Simulation summary

r2SCAN+rVV10 predicts that GeAt<sub>2</sub> (P6<sub>3</sub>mc, No. 186) (using the SnAt<sub>2</sub> cell parameters) has a calculated bandgap of 1.5 eV.
PBEsol+DMFT predicts that Ca2MnO3 (Immm) (+3.6% uniaxial strain along [010], other dimensions held) has a calculated bandgap of 4.4 eV.
AM05 gives Mg2Ge2P3As (Pm) a calculated bandgap of 0.0 eV.
HLE16 gives MgGa<sub>2</sub>Te<sub>4</sub> (Fmm2, No. 42) a calculated bandgap of 1.2 eV.